First-principles data

Within LDA, YSO (space group C2/m) (Cm order with 54% unlike pairs) (remark: doubtful: it includes the strain energy of another functional's geometry) is found to have a ΔE relative to the Cm ordered structure (82% unlike pairs) of 259.6 meV/atom.